Calculated properties

With harmonic transition-state theory on r2SCAN+rVV10//rev-vdW-DF2, we obtain for formation of cyclo[C(CH2CH3)CH2CH2CHCH]* and H* from cyclo[C(CH2CH3)CH2CH2CH2CH]* on the Rh(100) facet (remark: the same calculation in rev-vdW-DF2 missed its lab check on barriers) a log10 of the forward rate constant in s⁻¹ (200 °C) of 11.2, a log10 of the forward rate constant in s⁻¹ (300 °C) of 11.6, a log10 of the forward rate constant in s⁻¹ (400 °C) of 11.8, a log10 of the backward rate constant in s⁻¹ (300 °C, per site at unit coverages) of 6.2 and a log10 of the reaction probability per collision from the gas (300 °C) of 0.0.

Calculations on the reaction Ir(EtCp)(chd)* → Ir(cyclo[CH2CHCHCHCHCH])(EtCp)* + H* on Ir(211) precovered with 7.7 CO per nm² (1.82 nm² cell, chd: 1,3-cyclohexadiene) with harmonic transition-state theory on RPBE//rev-vdW-DF2 (remark: an adsorbate's ring lies on the surface, and has nearly left its metal; may be too fast, as any rise to the separated fragments isn't counted; the reactant is unbound in this method, so this means little) yield a log10 of the forward rate constant in s⁻¹ (200 °C) of 7.2, a log10 of the forward rate constant in s⁻¹ (300 °C) of 8.2 and a log10 of the forward rate constant in s⁻¹ (400 °C) of 8.9.

Calculations on the reaction MoO2I2* → MoOI2* + O* on Mo(110) precovered with 3.6 C2H5 per nm² (1.12 nm² cell) with harmonic transition-state theory on RPBE//rev-vdW-DF2 (remark: the layer rearranges into a higher form than its reference, and a lower one may exist; may be too fast, as any rise to the separated fragments isn't counted) yield a log10 of the forward rate constant in s⁻¹ (200 °C) of 6.5, a log10 of the forward rate constant in s⁻¹ (300 °C) of 7.6, a log10 of the forward rate constant in s⁻¹ (400 °C) of 8.3 and a log10 of the reaction probability per collision from the gas (300 °C, if the layer doesn't block it) of 0.0.